With r²SCAN, we obtain for Pd2RhNb (No. 139) a formation enthalpy of -0.42 eV/atom.

Calculations on V9Hf7Si8 (No. 99) with r²SCAN yield a B_0 of 173 GPa.

With HSE06, we obtain for W3ZrNiO12 (No. 148) a theoretical smallest direct band-gap energy E_g,dir of 5.03 eV, a calculated density of 4.64 g/cc and a decomposition energy (negative if stable) of -1 meV per atom.

Calculations on the (001) face of Cs3PS4 (No. 62) with r²SCAN yield a surface energy γ of 0.21 J/m2.

With r2SCAN, against HSE06's band edges, we obtain for As on Se's site in Ca3SnSe4 (P2/c) an E_A − E_V of the dopant of 0.60 eV and a deepest defect transition level, from the nearer of the VBM and CBM of 0.60 eV.

Calculations on Ba3Ge4Te (No. 140) with r2SCAN+rVV10 yield a calculated density of 5.20 g/cc and a crystal binding energy relative to isolated atoms of 4.16 eV/atom.

With RPBE, we obtain for the (105) surface of ThCoGe2 (Immm) a DFT (RPBE) adsorption energy for H* of -0.15 eV.

Calculations on Pd2Rh4Ru (No. 166) with GGA-PBEsol yield a total magnetic moment per atom of 0.00 Bohr magnetons per atom.

Calculations on PtP4F12 (No. 217) with r2SCAN+rVV10 yield a cell volume per atom of 15.2 Å3/atom.

With r²SCAN, we obtain for the (111) surface of Co23B6 (Fm-3m) a surface energy γ of 2.40 J/m2.

Calculations on the (110) face of SnIr18Ni8 (No. 71) (no spin) with r²SCAN yield a surface energy γ of 2.01 J/m2.

Calculations on the (211) face of Hg4Pt3Pd (No. 123) with GGA-PBEsol yield an electron work function of 4.81 eV.

With r2SCAN+rVV10, we obtain for the (010) face of GaCdLiS3 (No. 58) a semilocal ionization energy of 6.63 eV and a semilocal electron affinity χ = E_vac − E_C of 4.98 eV.

Calculations on MgIn2GeN4 (I-42m) with HSE06 yield a theoretical smallest direct band-gap energy E_g,dir of 1.94 eV and a bandgap calculated with spin–orbit coupling (SOC) of 1.93 eV.

Calculations on TcRe2I9 (No. 11) with HSE06 yield a theoretical smallest direct band-gap energy E_g,dir of 1.24 eV and a bandgap calculated with spin–orbit coupling (SOC) of 1.08 eV.

With HSE06, we obtain for B2O3 (No. 7) a theoretical band gap of 7.77 eV. In experiments on B2O3 (amorphous), the optical gap is 7.2 eV (UV absorption edge).

With r2SCAN+rVV10, we obtain for SnHgLi2Te4 (No. 121) a cell volume per atom of 32.2 Å3/atom.

Calculations on NbRhO4 (No. 60) with r2SCANh yield a theoretical smallest direct band-gap energy E_g,dir of 1.90 eV, a calculated density of 6.64 g/cc and a decomposition energy (negative if stable) of 37 meV per atom.

Calculations on honeycomb-ordered Ni2Na3SbO6 with r2SCAN+U yield a shear modulus μ of 75 GPa and a Young's modulus of 187 GPa.

With r2SCAN+rVV10, we obtain for Bi2Ru8Zr5Sc (No. 123) a total magnetic moment per atom of 0.00 Bohr magnetons per atom.

Calculations on the (11-23) surface of LaZn3As3 (R-3) with r²SCAN yield an ionization energy of 4.33 eV.

With HSE06, we obtain for Y2C3N6 (No. 167) a theoretical band gap of 5.22 eV.

Calculations on BaCa3Mg8N8 (P-3m1) with r²SCAN yield a total magnetic moment per atom of 0.00 Bohr magnetons per atom.

Calculations on Ba2WRe2O12 (P-1) with r²SCAN yield a particle elongation (Gibbs–Wulff construction) of 1.23, a flatness of the minimum-surface-energy crystal shape of 1.11, a proportion of the equilibrium particle surface occupied by the dominant facet type of 28 %, an average surface energy of the equilibrium crystal shape of 0.30 J/m2, a nanoparticle formation energy (size 5 nm) of -2.368 eV/atom and a sphericity of the Wulff shape of 0.90.